an estimate of Ce³⁺'s light (r2SCAN+U ΔSCF and a learned potential's force constants, scaled to measurement) run on LuCuO2 (lutetium copper oxide) (space group R-3m, rhombohedral) finished: est. Ce(III) 5d-to-4f transition energy in emission = 2.16 eV
r2SCAN+rVV10 run on Ag2CdSnTe3S (space group Cm, monoclinic) finished: G = 13 GPa, Young's modulus of elasticity = 35 GPa
r2SCAN run on CdZnGe2O6 (space group C2/c, monoclinic) finished: incompressibility = 119 GPa
r2SCAN+rVV10 run on CsTaAs2 (space group I-42d) finished: calculated Eg^dir = 0.50 eV